| formula | space group | system | functional | remark | result |
|---|---|---|---|---|---|
| Ba₂Pd(AsO₄)₂ | C2/m | n-type carriers | r2SCAN + SOC | - | 300 K Seebeck coefficient when doped to 1e+18 carriers per cubic centimeter -709 μV/K; 300 K Seebeck coefficient when doped to 1e+19 carriers per cubic centimeter -510 μV/K; 300 K Seebeck coefficient when doped to 1e+20 carriers per cubic centimeter -312 μV/K; 300 K Seebeck coefficient when doped to 1e+21 carriers per cubic centimeter -107 μV/K |
| Sb₂S₃ | P2₁/m | n-type carriers | HSE06 + SOC | - | 300 K Seebeck coefficient when doped to 1e+18 carriers per cubic centimeter -490 μV/K; 300 K Seebeck coefficient when doped to 1e+19 carriers per cubic centimeter -295 μV/K; 300 K Seebeck coefficient when doped to 1e+20 carriers per cubic centimeter -124 μV/K; 300 K Seebeck coefficient when doped to 1e+21 carriers per cubic centimeter -35 μV/K |
| β-SnF₂ | - | n-type carriers | r2SCAN + SOC | - | 300 K Seebeck coefficient when doped to 1e+18 carriers per cubic centimeter -560 μV/K; 300 K Seebeck coefficient when doped to 1e+19 carriers per cubic centimeter -364 μV/K; 300 K Seebeck coefficient when doped to 1e+20 carriers per cubic centimeter -183 μV/K; 300 K Seebeck coefficient when doped to 1e+21 carriers per cubic centimeter -64 μV/K |
| Cd₂TeSe | P4̄m2 | holes | r2SCAN + SOC | The undoped crystal's own electrons and holes change the coefficient by 10 μV/K or more up to 10¹⁸ per cm³ at 900 K, and the second set's often at heavier doping and lower temperature too. Those values hang on the gap, and on giving electrons and holes the same relaxation time. r2SCAN usually makes a gap too narrow. HSE06 gives these bands a gap of 1.11 eV | 300 K Seebeck coefficient when doped to 1e+18 carriers per cubic centimeter 430 μV/K; 300 K Seebeck coefficient when doped to 1e+19 carriers per cubic centimeter 251 μV/K; 300 K Seebeck coefficient when doped to 1e+20 carriers per cubic centimeter 120 μV/K; 300 K Seebeck coefficient when doped to 1e+21 carriers per cubic centimeter 36 μV/K |
| Bi2WO6 | Cmc21 | holes | r2SCAN + SOC | - | 300 K Seebeck coefficient when doped to 1e+18 carriers per cubic centimeter 714 μV/K; 300 K Seebeck coefficient when doped to 1e+19 carriers per cubic centimeter 516 μV/K; 300 K Seebeck coefficient when doped to 1e+20 carriers per cubic centimeter 319 μV/K; 300 K Seebeck coefficient when doped to 1e+21 carriers per cubic centimeter 139 μV/K |
| In₆WO₁₂ | R3̄ | holes | r2SCAN + SOC | The holes are so heavy that they may hop rather than move in bands, which the calculation assumes | 300 K Seebeck coefficient when doped to 1e+18 carriers per cubic centimeter 763 μV/K; 300 K Seebeck coefficient when doped to 1e+19 carriers per cubic centimeter 565 μV/K; 300 K Seebeck coefficient when doped to 1e+20 carriers per cubic centimeter 367 μV/K; 300 K Seebeck coefficient when doped to 1e+21 carriers per cubic centimeter 174 μV/K |
| LiDyGe | P6̄2m | n-type carriers | HSE06 | - | 300 K Seebeck coefficient when doped to 1e+18 carriers per cubic centimeter -35 μV/K; 300 K Seebeck coefficient when doped to 1e+19 carriers per cubic centimeter -37 μV/K; 300 K Seebeck coefficient when doped to 1e+20 carriers per cubic centimeter -40 μV/K; 300 K Seebeck coefficient when doped to 1e+21 carriers per cubic centimeter -11 μV/K |
| SrSi(AsO₄)₂ | C2/m | holes | r2SCAN + SOC | - | 300 K Seebeck coefficient when doped to 1e+18 carriers per cubic centimeter 680 μV/K; 300 K Seebeck coefficient when doped to 1e+19 carriers per cubic centimeter 482 μV/K; 300 K Seebeck coefficient when doped to 1e+20 carriers per cubic centimeter 286 μV/K; 300 K Seebeck coefficient when doped to 1e+21 carriers per cubic centimeter 105 μV/K |
| SrLa₂Se₄ | I4̄2d | n-type carriers | HSE06 + SOC | - | 300 K Seebeck coefficient when doped to 1e+18 carriers per cubic centimeter -413 μV/K; 300 K Seebeck coefficient when doped to 1e+19 carriers per cubic centimeter -226 μV/K; 300 K Seebeck coefficient when doped to 1e+20 carriers per cubic centimeter -106 μV/K; 300 K Seebeck coefficient when doped to 1e+21 carriers per cubic centimeter -78 μV/K |
| Sc₂(SO₄)₃ | R3̄c | n-type carriers | r2SCAN + SOC | The electrons are so heavy that they may hop rather than move in bands, which the calculation assumes | 300 K Seebeck coefficient when doped to 1e+18 carriers per cubic centimeter -742 μV/K; 300 K Seebeck coefficient when doped to 1e+19 carriers per cubic centimeter -543 μV/K; 300 K Seebeck coefficient when doped to 1e+20 carriers per cubic centimeter -346 μV/K; 300 K Seebeck coefficient when doped to 1e+21 carriers per cubic centimeter -154 μV/K |
| InTiF₅ | Immm | n-type carriers | r2SCAN+U + SOC | The electrons are so heavy that they may hop rather than move in bands, which the calculation assumes | 300 K Seebeck coefficient when doped to 1e+18 carriers per cubic centimeter -762 μV/K; 300 K Seebeck coefficient when doped to 1e+19 carriers per cubic centimeter -564 μV/K; 300 K Seebeck coefficient when doped to 1e+20 carriers per cubic centimeter -365 μV/K; 300 K Seebeck coefficient when doped to 1e+21 carriers per cubic centimeter -166 μV/K |
| BiOSe | I4/mmm | electrons | r2SCAN + SOC | The undoped crystal's own electrons and holes change the coefficient by 10 μV/K or more up to 10¹⁸ per cm³ at 600 K and up to 10¹⁹ at 900 K, and the second set's often at heavier doping and lower temperature too. Those values hang on the gap, and on giving electrons and holes the same relaxation time. r2SCAN usually makes a gap too narrow. HSE06 gives these bands a gap of 0.86 eV | 300 K Seebeck coefficient when doped to 1e+18 carriers per cubic centimeter -468 μV/K; 300 K Seebeck coefficient when doped to 1e+19 carriers per cubic centimeter -275 μV/K; 300 K Seebeck coefficient when doped to 1e+20 carriers per cubic centimeter -109 μV/K; 300 K Seebeck coefficient when doped to 1e+21 carriers per cubic centimeter -26 μV/K |
| CaLa₂PdO₆ | P2₁/c | holes | HSE06 + SOC | - | 300 K Seebeck coefficient when doped to 1e+18 carriers per cubic centimeter 727 μV/K; 300 K Seebeck coefficient when doped to 1e+19 carriers per cubic centimeter 528 μV/K; 300 K Seebeck coefficient when doped to 1e+20 carriers per cubic centimeter 330 μV/K; 300 K Seebeck coefficient when doped to 1e+21 carriers per cubic centimeter 139 μV/K |
| Na₃BO₃ | P2₁/c | holes | HSE06 + SOC | The holes are so heavy that they may hop rather than move in bands, which the calculation assumes | 300 K Seebeck coefficient when doped to 1e+18 carriers per cubic centimeter 761 μV/K; 300 K Seebeck coefficient when doped to 1e+19 carriers per cubic centimeter 562 μV/K; 300 K Seebeck coefficient when doped to 1e+20 carriers per cubic centimeter 365 μV/K; 300 K Seebeck coefficient when doped to 1e+21 carriers per cubic centimeter 173 μV/K |
| spinel MgRh2O4 | Fd-3m | electrons | r2SCAN + SOC | - | 300 K Seebeck coefficient when doped to 1e+18 carriers per cubic centimeter -593 μV/K; 300 K Seebeck coefficient when doped to 1e+19 carriers per cubic centimeter -395 μV/K; 300 K Seebeck coefficient when doped to 1e+20 carriers per cubic centimeter -205 μV/K; 300 K Seebeck coefficient when doped to 1e+21 carriers per cubic centimeter -65 μV/K |
| ScTaO₄ | C2/c | holes | HSE06 + SOC | - | 300 K Seebeck coefficient when doped to 1e+18 carriers per cubic centimeter 689 μV/K; 300 K Seebeck coefficient when doped to 1e+19 carriers per cubic centimeter 491 μV/K; 300 K Seebeck coefficient when doped to 1e+20 carriers per cubic centimeter 294 μV/K; 300 K Seebeck coefficient when doped to 1e+21 carriers per cubic centimeter 112 μV/K |
| LaInO3 | Imma | electrons | HSE06 + SOC | - | 300 K Seebeck coefficient when doped to 1e+18 carriers per cubic centimeter -385 μV/K; 300 K Seebeck coefficient when doped to 1e+19 carriers per cubic centimeter -196 μV/K; 300 K Seebeck coefficient when doped to 1e+20 carriers per cubic centimeter -60 μV/K |
| Pb4ZrTi3O12 | I4mm | holes | HSE06 + SOC | - | 300 K Seebeck coefficient when doped to 1e+18 carriers per cubic centimeter 491 μV/K; 300 K Seebeck coefficient when doped to 1e+19 carriers per cubic centimeter 294 μV/K; 300 K Seebeck coefficient when doped to 1e+20 carriers per cubic centimeter 119 μV/K; 300 K Seebeck coefficient when doped to 1e+21 carriers per cubic centimeter 30 μV/K |
| Sr₆TeSe₂S₃ | C2/m | n-type carriers | r2SCAN + SOC | - | 300 K Seebeck coefficient when doped to 1e+18 carriers per cubic centimeter -492 μV/K; 300 K Seebeck coefficient when doped to 1e+19 carriers per cubic centimeter -296 μV/K; 300 K Seebeck coefficient when doped to 1e+20 carriers per cubic centimeter -123 μV/K; 300 K Seebeck coefficient when doped to 1e+21 carriers per cubic centimeter -26 μV/K |
| Zn₃GaRhO₆ | R3m | n-type carriers | r2SCAN + SOC | The undoped crystal's own electrons and holes change the coefficient by 10 μV/K or more up to 10¹⁸ per cm³ at 900 K, and the second set's often at heavier doping and lower temperature too. Those values hang on the gap, and on giving electrons and holes the same relaxation time. r2SCAN usually makes a gap too narrow. HSE06 gives these bands a gap of 2.30 eV | 300 K Seebeck coefficient when doped to 1e+18 carriers per cubic centimeter -355 μV/K; 300 K Seebeck coefficient when doped to 1e+19 carriers per cubic centimeter -170 μV/K; 300 K Seebeck coefficient when doped to 1e+20 carriers per cubic centimeter -49 μV/K |
| MgZrPt2Sb2 | I-42d | electrons | HSE06 + SOC | - | 300 K Seebeck coefficient when doped to 1e+18 carriers per cubic centimeter -282 μV/K; 300 K Seebeck coefficient when doped to 1e+19 carriers per cubic centimeter -122 μV/K; 300 K Seebeck coefficient when doped to 1e+20 carriers per cubic centimeter -54 μV/K; 300 K Seebeck coefficient when doped to 1e+21 carriers per cubic centimeter -66 μV/K |
| MgZnTeSe | R3m | electrons | HSE06 + SOC | - | 300 K Seebeck coefficient when doped to 1e+18 carriers per cubic centimeter -262 μV/K; 300 K Seebeck coefficient when doped to 1e+19 carriers per cubic centimeter -100 μV/K; 300 K Seebeck coefficient when doped to 1e+20 carriers per cubic centimeter -31 μV/K |
| BaSr₂Sc₂O₆ | I4/mmm | n-type carriers | r2SCAN + SOC | - | 300 K Seebeck coefficient when doped to 1e+18 carriers per cubic centimeter -543 μV/K; 300 K Seebeck coefficient when doped to 1e+19 carriers per cubic centimeter -345 μV/K; 300 K Seebeck coefficient when doped to 1e+20 carriers per cubic centimeter -149 μV/K; 300 K Seebeck coefficient when doped to 1e+21 carriers per cubic centimeter -21 μV/K |
| Sr₂RuH₆ | Fm3̄m | n-type carriers | HSE06 + SOC | - | 300 K Seebeck coefficient when doped to 1e+18 carriers per cubic centimeter -554 μV/K; 300 K Seebeck coefficient when doped to 1e+19 carriers per cubic centimeter -357 μV/K; 300 K Seebeck coefficient when doped to 1e+20 carriers per cubic centimeter -172 μV/K; 300 K Seebeck coefficient when doped to 1e+21 carriers per cubic centimeter -52 μV/K |